formula; system; functional; remark; result
amorphous gallium-zinc oxide (5:1 Ga:Zn); "O atom (bonded to 3 Ga; 2.73 Å from the defect) at an O vacancy holding one H (charge +1; as H on metal; the missing O was bonded to 3 Ga; nearest metals Ga at 1.6 Å, Ga at 1.9 Å, Ga at 3.0 Å, Ga at 3.2 Å and Ga at 3.6 Å)"; HSE06 on r2SCAN geometries; "such values missed their lab check; a learned potential made the glass; includes a lasting rearrangement of the glass"; ¹⁷O quadrupolar coupling constant C_Q 6.29 MHz
In-Ga-Zn oxide (amorphous, 5:1:3 metal atomic ratio); "O atom (bonded to 1 In, 1 Ga and 2 Zn; 3.01 Å from the defect) at interstitial H (charge -1; as a hydroxyl; nearest metals Zn at 2.4 Å, Zn at 2.5 Å, In at 2.7 Å, In at 3.0 Å and Zn at 3.1 Å)"; HSE06 on r2SCAN geometries; "such values missed their lab check; a learned potential made the glass; it may ionize in a larger cell; metals trap two of the electrons, and in HSE06 such forms are almost never as stable as charge +1"; ¹⁷O quadrupolar coupling constant C_Q 3.18 MHz
In-Ga-Zn oxide (amorphous, 2:1:2 metal atomic ratio); "O atom (bonded to 1 In and 2 Ga; 2.79 Å from the defect) at interstitial H (charge -1; as a hydroxyl; nearest metals Ga at 2.3 Å, Ga at 2.5 Å, Ga at 2.6 Å, Zn at 2.6 Å and In at 2.6 Å)"; r2SCAN meta-GGA; "such values missed their lab check; a learned potential made the glass; metals trap two of the electrons, and in HSE06 such forms are almost never as stable as charge +1; includes a lasting rearrangement of the glass"; "¹⁷O quadrupolar coupling constant C_Q 5.68 MHz; asymmetry parameter of the nuclear quadrupole interaction 0.23"
amorphous In-Ga-Zn oxide (In:Ga:Zn = 1:4:1); O atom (bonded to 1 In and 2 Ga at 1.84 to 2.09 Å), defect-free, quenched sample 4; HSE06 on r2SCAN geometries; "such values missed their lab check; a learned potential made the glass"; ¹⁷O quadrupolar coupling constant C_Q 5.52 MHz